Calculations on the neutral V_Co defect (next to 4 Ge) in tetragonal Ca2Co4Ge3P in P4mm (calculated in a cell of 40 atoms) with GAM yield a density of states within about 0.4 eV of the Fermi level of 0.632 states/eV per atom, a spin polarisation near the Fermi level of 7.06 %, a net spin moment of the cell of 3.884 μB and a largest spin moment on one atom of 0.584 μB.
Calculations on Cu substituting for Ge in La4GeAs2 in I-42d (1 in 4) with HSE12 yield a density of states within about 0.4 eV of the Fermi level of 0.656 states/eV per atom.
Calculations on the Ga_Au defect in hexagonal PdAuO2 in P63/mmc (site fraction 1/8) with PBEsol yield a density of states within about 0.4 eV of the Fermi level of 0.560 states/eV per atom.
With optB88-vdW, we obtain for a neutral Pd vacancy in SrPd2ZnGa in I-4m2 (25-atom cell) a density of states within about 0.4 eV of the Fermi level of 0.450 states/eV per atom.
Calculations on Ag2Au6InSb in C2 with optB86b-vdW yield a density of states within about 0.4 eV of the Fermi level of 0.276 states/eV per atom.
Calculations on the neutral V_Ir defect (site 3 of 5) in orthorhombic Nb5Ir7 in Pmm2 (calculated in a cell of 24 atoms) with PBEsol yield a density of states within about 0.4 eV of the Fermi level of 0.853 states/eV per atom.
Calculations on the Ge_Sb defect in filled skutterudite SrRu4Sb12 (site fraction 1/24) with HSE06 yield a density of states within about 0.4 eV of the Fermi level of 0.375 states/eV per atom.
With HSE06, we obtain for Li substituting for Ni in Ni2In3 in P-3m1 (1 in 12) a density of states within about 0.4 eV of the Fermi level of 0.260 states/eV per atom.
With OFR2, we obtain for the neutral C_i defect in monoclinic Hf4Nb2Al3C3 in C2/c (calculated in a cell of 24 atoms) a density of states within about 0.4 eV of the Fermi level of 0.368 states/eV per atom.
With PBEsol, we obtain for the neutral V_Pb defect in hexagonal Zr5Pb3P in P63/mcm (calculated in a cell of 36 atoms) a density of states within about 0.4 eV of the Fermi level of 0.640 states/eV per atom.
With r²SCAN+SOC, we obtain for a neutral Mg-on-Sc antisite in MgY2Sc in P4mm (32-atom cell) a density of states within about 0.4 eV of the Fermi level of 1.304 states/eV per atom.
With r2SCAN, we obtain for the Pb_Al defect in rhombohedral ordered Sc2CuGa0.5Al0.5 in R-3m (site fraction 1/4) a density of states within about 0.4 eV of the Fermi level of 0.618 states/eV per atom.
With r2SCAN, we obtain for monoclinic Hf15B3CN11 in Cm a density of states within about 0.4 eV of the Fermi level of 0.221 states/eV per atom.
With EV93, we obtain for the neutral Vac_Ta defect (site 3 of 3) in tetragonal Ta3TiVC5 in I4mm (calculated in a cell of 50 atoms) a density of states within about 0.4 eV of the Fermi level of 0.326 states/eV per atom.
Calculations on orthorhombic SrGa2Al in Pnma with SOGGA yield a density of states within about 0.4 eV of the Fermi level of 0.319 states/eV per atom.
With optB88-vdW, we obtain for the Al_Ga defect (next to 3 P) in rhombohedral Ga3B2P3Sb2 in R3m (16.7% Al doping) a density of states within about 0.4 eV of the Fermi level of 0.125 states/eV per atom.
With LDA, we obtain for hexagonal Ti5Sn3O in P63/mcm a density of states within about 0.4 eV of the Fermi level of 0.730 states/eV per atom.
Calculations on a neutral Co-on-Ni antisite in NiCo2O4 in Imma (28-atom cell) with r2SCAN yield a density of states within about 0.4 eV of the Fermi level of 0.386 states/eV per atom, a spin polarisation near the Fermi level of 15.72 %, a net spin moment of the cell of 15.02 μB and a largest spin moment on one atom of 2.412 μB.
Calculations on Sc7Co2S2 in Imm2 with HSE12s yield a density of states within about 0.4 eV of the Fermi level of 0.505 states/eV per atom.
With LDA, we obtain for Se substituting for Te in LaYBiTe in R3m (1 in 7) a density of states within about 0.4 eV of the Fermi level of 0.406 states/eV per atom.
With MN15-L, we obtain for the Bi_Cu defect (site 1 of 3) in triclinic Cu2C3S3 in P-1 (25% Bi doping) a density of states within about 0.4 eV of the Fermi level of 0.231 states/eV per atom.
Calculations on tetragonal FeAlSi in I4mm with PBEsol yield a density of states within about 0.4 eV of the Fermi level of 0.400 states/eV per atom, a spin polarisation near the Fermi level of -14.17 % and a largest spin moment on one atom of 1.003 μB.
Calculations on monoclinic Y6PtTe3S2 in C2/m with BEEF-vdW yield a density of states within about 0.4 eV of the Fermi level of 0.479 states/eV per atom.
With r2SCAN, we obtain for the neutral O_i defect in monoclinic Y3Zn4Ga4 in C2/m (calculated in a cell of 33 atoms) a density of states within about 0.4 eV of the Fermi level of 0.227 states/eV per atom.
Calculations on the neutral V_La defect (next to 10 Ge, 4 Pd and 1 Rh) in monoclinic La2RhPdGe4 in Pm (calculated in a cell of 32 atoms) with PBEsol yield a density of states within about 0.4 eV of the Fermi level of 0.514 states/eV per atom.
Calculations on Pd5PtSn8 in P2/m with PBEsol yield a density of states within about 0.4 eV of the Fermi level of 0.359 states/eV per atom and an energy of mixing from Pt3Sn4 and Pd3Sn4 in the R-3m structure of 0.555 meV/atom.
Calculations on the neutral Vac_B defect in tetragonal V5B2C in I4/mcm (calculated in a cell of 32 atoms) with HSEsol yield a density of states within about 0.4 eV of the Fermi level of 0.317 states/eV per atom.
With HISS, we obtain for the Sc_Hf defect in orthorhombic HfCrAl4 in Pmma (25% Sc doping) a density of states within about 0.4 eV of the Fermi level of 0.371 states/eV per atom, a spin polarisation near the Fermi level of -4.64 %, a net spin moment of the cell of 12.33 μB and a largest spin moment on one atom of 3.574 μB.
With PBEsol, we obtain for a neutral Pd-on-Sc antisite in Mg2Sc3Pd3 in P63/mcm (32-atom cell) a density of states within about 0.4 eV of the Fermi level of 0.696 states/eV per atom.
With HISS, we obtain for Y substituting for Sr in Sr2CaAl9 in R-3m (1 in 8) a density of states within about 0.4 eV of the Fermi level of 0.334 states/eV per atom.
With BEEF-vdW, we obtain for the Sn_Ti defect (site 1 of 4) in rhombohedral Ti4V3C3N4 in R3m (8.33% Sn doping) (remark: doubtful: the cells may differ in a second way, such as a distortion that only some of them made, so their differences needn't come from the stated change) a density of states within about 0.4 eV of the Fermi level of 0.476 states/eV per atom.
Calculations on the neutral Pd_In defect (next to 5 In and 6 Pd) in monoclinic PdIn in C2/m (calculated in a cell of 30 atoms) with SG4 yield a density of states within about 0.4 eV of the Fermi level of 0.410 states/eV per atom.